Simulation summary

| compound | symmetry | system | functional | remark | result |
|---|---|---|---|---|---|
| Nb2WZrSe8 | Imm2 | - | LDA | - | theoretical band gap Eg 0.00 eV |
| MnFePtNi | P4mm | -1.6% biaxial strain in the (110) plane | PBEsol | - | strain perpendicular to the (110) plane 1.776 % |
| ordered ZnS0.5Se0.5 | R3m | under uniaxial strain of +0.8% in the [0001] direction | HSE06@PBE | - | theoretical band gap Eg 2.53 eV |
| thallium hexafluorosilicate | Fm-3m | - | PBEsol | doubtful | static εr 19.5 |
| MnFeCo2 | P4/mmm | - | PET-OMat-S (machine-learned potential) | - | G_VRH 90.12 GPa; E_VRH 227.5 GPa; C11 295.7 GPa; C12 67.21 GPa; C13 117.5 GPa; C33 238.0 GPa |
| ordered Cd0.5Zn0.5Si2O5 | Amm2 | - | PET-OMat-S (machine-learned potential) | - | atomic volume 10.4 A^3/atom |
| perovskite cesium cadmium fluoride | - | -2% (001) biaxial strain | PBEsol | - | lowest zone-centre optic mode frequency (negative when imaginary) 81.13 cm⁻¹ |
| Cd5Sn | R32 | +2% (0001) biaxial strain | LAK | - | near-Fermi-level density of states (DOS, window half-width ≈ 0.2 eV) 0.391 states/eV per atom |